Calculated properties

Within DFT (r2SCAN), CsKNaSb (P-3m1) (remark: without LO-TO splitting) is found to have a highest Γ-point phonon frequency of 144 1/cm.

Within hybrid DFT (HSE06), FeB2 (Pmmn) (remark: without LO-TO splitting) is found to have a highest Γ-point phonon frequency of 888 1/cm.